Within DFT-LDA, rhombohedral Al1 As1 S1 Zn1 (R3m) is found to have an electron effective mass of 0.15 m_e.
orthorhombic Au3 B1 Mg1 (Amm2) was studied in hybrid DFT (HSE06), where its volume equals 16.5 Å³/atom.
tetragonal Au2 Pd1 Zn1 (I-4m2) was studied in WC, where its calculated band gap equals 0.00 eV.
tetragonal Cu1 Ni1 Sn1 (P4_2/mmc) was studied in PET-OMat-S (machine-learned potential) (remark: without LO-TO splitting), where its highest zone-center phonon equals 268 cm-1.